- FeTiTaO6 (space group P42nm): HSE06, on the structure from r2SCAN+U ion-clamped dielectric constant 5.55
- KMn2HTe2 (space group Pmmn, No. 59): r2SCAN+rVV10 ΔEf -0.62 eV atom⁻¹
- CsYHf2O6 (space group P-4, No. 81): r2SCAN0, of the electrons alone, at long wavelengths n 1.725, birefringence Δn 0.090
- wurtzite-derived Zn3MoN4: DFT (r2SCAN) elastic shear modulus 64 GPa, modulus of elasticity in tension 170 GPa
- Na3BeF5 (space group I4/mcm, No. 140): DFT (r2SCAN) compression modulus 48 GPa
- Al2WO6 (space group P42/mnm, No. 136): hybrid DFT (HSE06) theoretical band gap 3.14 eV
- LiBaIr (space group P-6m2, No. 187): DFT (r2SCAN) ΔEf 0.02 eV atom⁻¹
- Cd3Te2S (space group P31m, No. 157): hybrid DFT (HSE06) theoretical direct gap Eg^dir 1.20 eV
- ThHTe (space group P4/nmm, No. 129): DFT (r2SCAN) ΔEf -1.00 eV atom⁻¹
- beta-Ca3Al2N4: DFT (r2SCAN) phononic thermal conductivity κph parallel to the crystallographic a axis at room temperature from the BTE at the r2SCAN level 5.45 W/mK, κph(300 K) parallel to b from the Peierls–Boltzmann equation at the r²SCAN level 5.50 W/mK, κL,c(300 K) from DFT (r2SCAN) + phonon BTE 6.41 W/mK, phonon mean free path at which the normalized cumulative κL reaches 0.5 (BTE with r2SCAN, T = 300 K) 43.6 nm, average LTC at room temperature excluding isotope scattering, from r2SCAN Boltzmann transport calculations 5.84 W/mK, τ_4ph⁻¹/τ_tot⁻¹ for heat-carrying modes (r2SCAN-BTE, T = 300 K) 8.5 %
- Sc2Zr8Ir9AuSb10(101) slab (space group Cm, No. 8): r2SCAN+rVV10 (remark: may be polar) γ_surf 1.90 J m-2
- MgHfN2 (space group I41/amd, No. 141): hybrid DFT (HSE06) theoretical direct gap Eg^dir 1.78 eV
- Nd2BiO2 (space group I4/mmm, No. 139): DFT (r2SCAN) reflectance contrast between polarisations at 633 nm 51 points, color coordinate difference a* − b* 37
- TlCo2Te2 (space group Cmmm, No. 65): DFT (r2SCAN) largest local moment 1.95 μ_B, μ_0M_s 0.00 T, absolute spin polarisation at the Fermi level 0.00 %, energetic preference for ferromagnetism over the lowest-lying alternative ordering -41 meV per magnetic atom
- Li2PtIn (space group F-43m): DFT (r2SCAN) elastic shear modulus 24 GPa, modulus of elasticity in tension 66 GPa
- Li2TiWO6 (space group R3, No. 146): r2SCANh theoretical band gap 5.00 eV